Calculated properties

At the r²SCAN level, a Bi substitutional on Te in a sheet of Hf1 S1 Te1 (25% Bi-doped) shows a density of states within about 0.4 eV of the Fermi energy of 0.274 states/eV per atom. According to r²SCAN, neutral O at an interstitial site in tetragonal C1 Hf3 N2 in I4/mmm (30-atom supercell, referenced to the pure elements) (remark: doubtful) has a ΔEf of 0.03 eV. At the r2SCAN+rVV10 level, a neutral Cd vacancy (site 4 of 5) in Cd5HgS6 in P3m1 (36-atom cell) (remark: doubtful: the moment doesn't fit the electron count, so bands are partly filled on this k-mesh) shows a total spin magnetic moment of the cell of 0.625 μ_B and a largest local magnetic moment (spin contribution) of 0.093 μ_B. According to GGA-PBEsol, a S substitutional on C in Zr2AlC MAX phase (1 out of 8) has a lattice constant a of 3.322 angstrom, a c-axis length of 14.45 angstrom, an average distance from the impurity site to the 6 nearest atoms of 2.422 angstrom and a relative variation of the volume per atom of 1.378 %. According to GGA-PBE, a neutral Ni-on-Rh antisite in tetragonal Al10 Ni3 Rh2 in P4/mmm (30-atom supercell, referenced to the pure elements) (remark: doubtful: it includes the strain energy of another functional's geometry) has a ΔEf of 0.74 eV. At the r²SCAN level, In2AlPAs2 in Imm2 shows a calculated smallest valence-to-conduction band gap at the same k-point of 1.045 eV. According to r²SCAN, cubic Ge1 Si7 in P-43m has a bulk modulus B0 of 94 GPa. According to r²SCAN, a neutral N-site vacancy in orthorhombic C1 Cs1 N1 in Amm2 (36-atom supercell, referenced to the pure elements) (remark: doubtful: it includes the strain energy of another functional's geometry) has a ΔEf of 5.15 eV. At the GGA-PBEsol level, Na substituting for Ba in Ba2GaTaO6 in Fm-3m (1 in 8) shows a calculated max. energy gap near EF of 4.012 eV and a calculated energy gap between occupied and unoccupied states of 0.000 eV. According to GGA-PBE, the (11-20) face of rhombohedral Cs1 F6 Sb1 in R-3 (d_slab = 11.3 Å) (remark: doubtful: it includes the strain energy of another functional's geometry) has a surface energy per unit area of 0.05 J m⁻². At the r2SCAN+rVV10 level, an ultrathin sheet of hexagonal As1 B1 in P63/mmc (1-layer slab) shows a heat of formation of 0.40 eV per atom. According to r²SCAN, trigonal Hf1 N3 Ti1 Zr1 in P3m1 has a density of states within about 0.4 eV of the Fermi energy of 0.332 states/eV per atom.